First-principles data

AuGaZr (#216) / DFT (r2SCAN) / mean atomic volume: 20.5 Å3/atom
Cl₈Co₂CsRh (#148) / r2SCAN+U+rVV10 / magnetization M: 0.50 μB/atom
F₂Ra₂Te (#139) / r2SCAN+rVV10 shifted to the HSE06 gap / refractive index n (λ → ∞): 2.06 / electronic part of the relative permittivity (εel): 4.25 / 589 nm refractive index: 2.15 / long-wavelength birefringence: 0.066 / birefringence at 589 nm: 0.093 / reciprocal dispersive power: 15
Nb₂Rh₄Zn₃ (#12) / DFT (r2SCAN) / imaginary part of the interband dielectric function at 3 eV: 23 / imaginary part of the interband dielectric function at 5 eV: 9.8
gudmundite (FeSSb), 121Sb Mössbauer spectrum / DFT (r2SCAN) / isomer shift (IS) at the Sb site relative to InSb: -0.81 mm/s / quadrupole coupling eQV_zz at the Sb site: -15.08 mm/s / antimony electric field gradient (Vzz): 34.4 ×10²¹ V/m² / quadrupole asymmetry parameter for antimony: 0.20
As₂Co₂Sc (#129) / DFT (r2SCAN) / unscreened intraband plasma energy: 4.06 eV / lowest bare plasma energy over all polarisations: 2.90 eV / lowest plasmon energy: 19.61 eV / absorptance averaged over the solar spectrum in the opaque limit: 47 % / fraction of daylight transmitted by a 10-nm-thick film: 23 % / width of the hyperbolic frequency range: 0.00 eV
Ba5TeSe4 (Immm) / r2SCAN + SOC / hole-band spin splitting: 0.00 meV / valence-band linear Rashba/Dresselhaus spin-splitting coefficient: 0.00 eV Å / conduction-electron spin splitting: 0.00 meV / coefficient α of the linear-in-k spin splitting in the conduction band: 0.00 eV Å
Au₈CaPd₄ (#139) / DFT (r2SCAN) / imaginary part of the interband dielectric function at 0.5 eV: 92 / imaginary part of the interband dielectric function at 0.75 eV: 53 / imaginary part of the interband dielectric function at 1 eV: 28 / imaginary part of the interband dielectric function at 1.25 eV: 20 / imaginary part of the interband dielectric function at 1.5 eV: 17 / imaginary part of the interband dielectric function at 2 eV: 14